Computed values

Compound  Space group  Case  Method  Remark  Result
bare TiN(100)  -  ordered monolayer of the sulfonic acid C12H26O3S (R-SO3H → RSO3* + ½ H2, R = dodecyl), 4.48 molecules per nm², 2 per cell  optB88-vdW on rev-vdW-DF2 geometries  this kind of calculation missed its lab check; such changes were mostly too negative; noisy by about 0.05 eV  work function shift relative to the uncoated surface 0.77 eV
amorphous HfO2 with 6.7×10¹⁴ OH/cm²  -  reaction [C4H10O3P]H* + Hf(MeCp)2Me(OMe) → [C4H10O3P]Hf(MeCp)2(OMe)* + CH4 (Hf(MeCp)2Me(OMe) = methoxo(methyl)bis(methylcyclopentadienyl)hafnium) at a full inhibitor layer of butylphosphonic acid (bound by BuPO3H2 + OH* → PC4H10O3* + H2O; 3.3 per nm²), lateral cell area: 1.19 nm²  HSE06-D3(BJ)//r2SCAN+rVV10  not checked against measurements; one patch of a glass that a learned potential made; other bonds change too  ΔE, separated reactants → adsorbed products -1.18 eV; reaction energy from the separated reactants to the separated products -1.97 eV
low-density a-InGaZnO4 (ρ = 5.53 g/cm³)  -  O atom (bonded to 2 In and 2 Ga; 2.85 Å from the defect) at an O vacancy holding one H (charge +1; as H on metal; the missing O was bonded to 2 In and 1 Zn; nearest metals In at 2.1 Å, In at 2.1 Å, Zn at 2.7 Å, Zn at 3.6 Å and Zn at 3.6 Å)  HSE06 on r2SCAN geometries  such values missed their lab check; a learned potential made the glass; the sign means little, as η is near 1  NQCC C_Q for ¹⁷O -2.58 MHz
intermediate formed when Nb(CH3O)5 undergoes gas-phase ligand exchange with AlH3 to yield NbH(CH3O)4 and AlH2(CH3O)  -  S = 0, new bonds formed and old bonds not yet broken  ωB97M-V//ωB97X-D3(BJ)  not checked against measurements  relative enthalpy at 298 K (vs. separated reactants) -167.0 kJ mol⁻¹
1 ML H(fcc)/Ru(0001)  -  C atom (in C9H24NO3Si, which has no bond to the surface; bonded to 2 H and 2 C) of reacted (3-aminopropyl)triethoxysilane (turned into C9H24NO3Si (with H from the slab, with no bond to the surface)), 0.63 nm⁻² coverage  r2SCAN ΔSCF on r2SCAN+rVV10 geometries  not checked against measurements; other products may be lower  initial-state part of the C 1s shift (relative to C bonded to 2 H and 2 C in gaseous APTES, after adding the adsorbate-free surface's work function) 2.23 eV
MoSi2  I4/mmm  free-standing (110) nanofilm (thickness 1.13 nm), 5 atomic layers thick, top surface covered by an ordered hydrogen overlayer at 5.6 atoms nm⁻², T = 300 K, current ∥ [1-1-1]  DFT (r2SCAN)  not checked against measurements  ballistic conductance per unit width for a Fermi level shift of -0.2 eV 6.46 G₀/nm; ballistic conductance per unit width for a Fermi level shift of -0.1 eV 5.09 G₀/nm; ballistic conductance per unit width for a Fermi level shift of +0.1 eV 4.86 G₀/nm; ballistic conductance per unit width for a Fermi level shift of +0.2 eV 5.24 G₀/nm
abstraction Nb(CH3)3Cl2(g) + H(g) → Nb(CH3)3Cl(g) + HCl(g)  -  -  ωB97M-V//ωB97X-D3(BJ)  this method missed its lab check on transition metals' reaction enthalpies  enthalpy change of the reaction at 298 K -66.9 kJ mol⁻¹; ΔrG(100 °C, 1 bar) -93.6 kJ mol⁻¹; ΔrG(200 °C, 1 bar) -101.2 kJ mol⁻¹; ΔrG(300 °C, 1 bar) -108.6 kJ mol⁻¹; ΔrG(400 °C, 1 bar) -115.9 kJ mol⁻¹
dimerized Si(100) (2×1) precovered with one H per dimer atom and loaded with an additional 0.8 HCl per nm²  -  recoil ejection of SiH2 from the surface, center-of-mass impulse on SiH2 along the outward normal, with its Si atom 1.78 Å below the highest atom and 2 Si-Si bonds to the substrate, cell area 1.18 nm², T = 0 K  RPBE on r2SCAN geometries  the same calculation in r2SCAN missed its lab check on differences between elements' cohesive energies  single-point removal energy of neutral SiH2 with no geometry optimization 4.37 eV
B2 RuAl  -  Sb_Al  RPBE  not checked against measurements  one third of the trace of the isotropic elastic dipole tensor, Tr(P)/3 (positive if the defect expands the lattice) 7.8 eV
AlB2-type VB2  P6/mmm  -  DFT (r2SCAN)  not checked against measurements  product of bulk resistivity and electron mean free path for current along a, with constant mean free path 7.97 ×10⁻¹⁶ Ω m²; ρ₀λ product along c (constant mean free path approximation) 6.16 ×10⁻¹⁶ Ω m²; direction-averaged ρ₀λ product (constant mean free path approximation) 7.26 ×10⁻¹⁶ Ω m²
isolated system of one neutral cobalt atom and one neutral rhodium atom  -  lowest state found, head-on (180° c.m. scattering), c.m. energies  scalar-relativistic MP2  not checked against measurements  apsis of the collision at 100 eV 1.014 Å; apsis of the collision at 300 eV 0.806 Å; apsis of the collision at 1000 eV 0.603 Å; apsis of the collision at 3000 eV 0.4281 Å
amorphous Si3N4 film surface with NH2 and NH site densities of 4.3 and 4.3 nm⁻², respectively  -  dimethylbis(methylcyclopentadienyl)hafnium adsorbed, lateral cell area: 2.33 nm²  transition-state theory on ωB97M-V//r2SCAN+rVV10  not checked against measurements; one patch of a glass that a learned potential made; the slab has a lower form  Arrhenius activation energy Ea,des for desorption of the intact molecule, T = 250 °C 0.86 eV; 150 °C rate constant for desorption as the intact molecule, as log10(k/s⁻¹) 7.6; 250 °C rate constant for desorption as the intact molecule, as log10(k/s⁻¹) 9.6; 350 °C rate constant for desorption as the intact molecule, as log10(k/s⁻¹) 10.9; 450 °C rate constant for desorption as the intact molecule, as log10(k/s⁻¹) 11.8
gas-phase reaction WCl5(AsH3) → WCl5 + AsH3  -  -  a collision-limit estimate on ωB97M-V//PBE0-D3(BJ)  not checked against measurements; spin-orbit coupling is treated only roughly  log10(k∞,max/s⁻¹) at 200 °C 11.9; log10(k∞,max/s⁻¹) at 300 °C 12.8
α-Al2O3  -  W_Al, defects of charge +3 at 1×10²⁰ cm⁻³, no scattering by free electrons or holes, mean over crystal directions  r2SCAN + T-matrix and Boltzmann transport  this method missed its lab check on dopants that give free carriers; the defect's scattering is probably a little low  lattice contribution to the thermal conductivity at 200 K 34.2 W/m-K; lattice contribution to the thermal conductivity at 400 K 18.5 W/m-K; lattice contribution to the thermal conductivity at 600 K 13.3 W/m-K
decomposition of surface-bound N2 to 2 surface-bound nitrogen atoms on Rh(111) already carrying 7.0 Cl per nm²  -  simulation cell of 1.01 nm² in the surface plane  optB88-vdW//rev-vdW-DF2  the same calculation in rev-vdW-DF2 missed its lab check on clean surfaces' barriers; the layer rearranges into a higher form than its reference, and a lower one may exist; it binds differently on the clean surface  transition-state energy relative to that on the clean surface, both referenced to the gas phase 1.50 eV
amorphous indium-gallium oxide (3:1 In:Ga)  -  In atom (bonded to 6 O at 2.14 to 2.25 Å), pristine structure from quench run 1  DFT (r2SCAN)  such values missed their lab check, which had only other elements; a learned potential made the glass  C_Q (e²qQ/h) of ¹¹⁵In 166 MHz; asymmetry parameter η of the electric field gradient tensor 0.48
isolated system of one neutral chromium atom and one neutral germanium atom  -  lowest state found, V(r)/(Z_1Z_2e²/4πε_0r)  scalar-relativistic r2SCAN  not checked against measurements  screening function at r = 2 Å -0.000126; screening function at r = 2.2 Å -0.000255
amorphous indium gallium zinc oxide with an atomic ratio of In:Ga:Zn = 1:2:1  -  H atom (neighbours Ga at 1.55 Å (which has 3 O); nearest O at 2.51 and 2.59 Å) at an O vacancy holding one H (charge -1; as H on metal; the missing O was bonded to 3 Ga; nearest metals In at 1.6 Å, Zn at 1.7 Å, In at 2.6 Å, Ga at 2.7 Å and Zn at 3.9 Å)  DFT (r2SCAN)  such values missed their lab check, which had only other elements; a learned potential made the glass; metals trap two of the electrons, and in HSE06 such forms are almost never as stable as charge +1  ²H quadrupolar coupling constant (C_Q) 0.080 MHz; asymmetry parameter η of the electric field gradient tensor 0.02
amorphous SiO2 with 4.1×10¹⁴ OH/cm²  -  tetrakis(dimethylamido)zirconium adsorbed, lateral cell area: 1.45 nm²  r2SCAN+rVV10  not checked against measurements; one patch of a glass that a learned potential made; the slab has a lower form  energy change on adsorption of the intact molecule (negative if bound) -1.39 eV
ferroelectric LiNbO3  R3c  Ru on Li's site  r2SCAN with HSE06 band edges  a charge may not be stable; less sure for a partly filled d or f shell; the host's gap is unsure  (+/−) transition level above the valence band 4.47 eV; (+/−) transition level below the conduction band 0.56 eV
cyclo[CH2CH2CH2CH2CH2CH]/Mo3Si(110) adsorption system (Si-terminated surface)  -  -  rev-vdW-DF2  -  net charge of the adsorbed species by Bader analysis -0.59 e; ΔΦ upon adsorption (1 adsorbate per 1.35 nm²) -0.42 eV; top harmonic vibrational frequency of the adsorbed species 2965 cm^-1
amorphous indium gallium zinc oxide with an atomic ratio of In:Ga:Zn = 4:2:3  -  O atom (bonded to 3 In and 1 Zn; 3.35 Å from the defect) at an O vacancy holding two H (charge +2; as one H on metal and a hydroxyl; the missing O was bonded to 3 In; nearest metals In at 2.1 Å, In at 2.5 Å, Zn at 2.8 Å, In at 2.9 Å and Zn at 3.4 Å)  DFT (r2SCAN)  not checked against measurements; a learned potential made the glass; without the cell's charged background, about 0.2 eV higher per unit of positive charge; with the core hole its sign may differ  O 1s XPS binding energy shift (initial-state approximation) referenced to the mean of all O sites in the defect-free film -0.11 eV; ΔEB(O 1s, initial state) with respect to the same site in the defect-free cell 0.25 eV
amorphous indium gallium zinc oxide with an atomic ratio of In:Ga:Zn = 2:1:1  -  Zn atom (neighbours O at 1.93, 2.00 and 2.02 Å; H at 1.70 Å; nearest metal Zn at 2.72 Å; 1.7 Å from the defect) at an O vacancy holding one H (charge -1; as H on metal; the missing O was bonded to 1 In, 1 Ga and 1 Zn; nearest metals Zn at 1.9 Å, In at 2.2 Å, Ga at 2.4 Å, Ga at 3.0 Å and Ga at 3.4 Å)  DFT (r2SCAN)  not checked against measurements; a learned potential made the glass; metals trap two of the electrons, and in HSE06 such forms are almost never as stable as charge +1; includes a lasting rearrangement of the glass; without the cell's charged background, about 0.2 eV higher per unit of positive charge; with the core hole its sign may differ  Zn 1s XPS binding energy shift (initial-state approximation) referenced to the mean of all Zn sites in the defect-free film 0.56 eV; ΔEB(Zn 1s, initial state) with respect to the same site in the defect-free cell 0.50 eV
Gd:ZrO2 in the antipolar Pbca phase, 6.25 cation% Gd, with compensating V_O on 1.56% of O sites  -  in-plane lattice fixed to the polar phase's (111) plane at +2% biaxial strain, most stable orientation of this phase, one Zr30Gd2O63 special quasirandom structure  r2SCAN+rVV10  -  V/N_cation 34.89 Å^3; average in-plane stress (positive = tensile, negative = compressive) 6.9 GPa